Calculated properties

orthorhombic Nb4MnRu in Pmmn by PET-OMat-S (machine-learned potential) → Hill shear modulus 70.70 GPa, polycrystalline Young's modulus (Hill) 189.9 GPa, ν_VRH 0.343, isotropic aggregate VP 5.755 km/s, polycrystalline shear wave velocity 2.813 km/s, Debye characteristic temperature from elastic data 370.7 K
tetragonal Ga4NPAs2 in P-4m2 by DFT-PBEsol → E_f -0.22 eV atom⁻¹
La2Co in R-3m by PBEsol+DMFT → max. long-lived d moment (PM state) 0.039 μB, maximum equal-time d-shell moment 1.382 μB, quasiparticle mass enhancement 1/Z 1.044
Co2Cu3In5 in P3m1, at 8 GPa by DFT (r2SCAN) → volumetric change -8.749 %
tetragonal ScPt2Zn2 in P4/mmm by optPBE-vdW → density of states within about 0.2 eV of the Fermi energy 0.553 states/eV per atom
monoclinic Au3Cu4In2 in C2/m by vdW-DF3-opt2 → density of states within about 0.2 eV of the Fermi energy 0.290 states/eV per atom
triclinic C20H14N2O8 in P-1, 8 GPa by HSE06+D3(BJ) (remark: doubtful: the cell isn't fully relaxed) → calculated minimum direct energy gap 2.639 eV
tetragonal W3Si2 in P4/mbm by DFT-PBEsol → V/N 14.2 Å³/atom